DFT results

monoclinic Nb$_4$Au [#12], (001) slab, d$_{slab}$ = 10.8 Å by r2SCAN+rVV10 => computed E$_{gap}$ 0.00 eV
orthorhombic SrLaAuSTe$_2$ [#63], potassium replacing strontium, site fraction 1/6 by PBEsol => substitution energy 2.11 eV